Calculated properties

crystal, space group, system, experiment, functional, remark, calculated band gap [eV]
ZrRuAg2, I4/mmm, -, -, HSE, -, 0.00
ZnCoB, P4/nmm, -, -, GGA-PBEsol, -, 0.00
SrLa2AlC, "P4/mmm, No. 123", on the lattice of SrLa2AlO, -, HSE, -, 0.00
Sc2SeTe2, "R-3m, No. 166", -, -, LDA, doubtful: the gap is so narrow that the bands may be crossed or inverted, 0.14
AgMn2GaSe4, "I-42m, No. 121", on the lattice of AgCd2GaSe4, -, r²SCAN, -, 0.78
chalcopyrite magnesium silicon diphosphide, -, -, band gap = 2.03 eV (chalcopyrite), HSE12, -, 2.24
PbGe, C2/m, at 2 GPa, -, HSE, -, 0.00
InGaSSe, "Cm, No. 8", -0.75% biaxial strain in the (001) plane, -, MN15, -, 3.51
magnesium orthogermanate, "P-3m1, No. 164", -, "Mg2GeO4 (spinel, Fd-3m): optical gap = 5.1 eV (film, spectroscopic ellipsometry)", HSE, -, 5.43
ZrHf2SSe5, "P3m1, No. 156", -1% uniaxial strain along [11-20], -, r2SCAN0, -, 1.83
IrPt, "Pm-3m, No. 221", -, -, LDA, -, 0.00
A15 Ta3Sn, -, "-3.6% biaxial strain in the (001) plane, other dimensions held", "unstrained Ta3Sn (A15, Pm-3n): band gap = 0 eV (a metal, no gap)", r2SCAN+SOC, -, 0.00
SiSH2, Cm, -, -, mTASK, -, 3.09
K3TaS2Se2, Fmm2, on the lattice of Rb3TaS2Se2, -, r²SCAN, -, 2.65
FeMn4Ge3, "P4/mmm, No. 123", -, -, HSE, -, 0.00
ordered ZnS0.75Te0.25, "R3m, No. 160", -, -, HSE, -, 1.16